## WSn3S5Se3 (Pm, No. 6)
rVV10 results
mean distance between the tungsten site and the 6 closest atoms: 2.534 angstrom

## WSnPtS6 (Cm)
r²SCAN+rVV10 results
mean distance between the tungsten site and the 6 closest atoms: 2.430 angstrom

## WPt2S6 (tungsten platinum sulfide) (C2/m, No. 12)
r²SCAN+rVV10 results
mean distance between the tungsten site and the 6 closest atoms: 2.426 angstrom

## HfW4S10 (C2/m)
r²SCAN+rVV10 results
mean distance between the tungsten site and the 6 closest atoms: 2.449 angstrom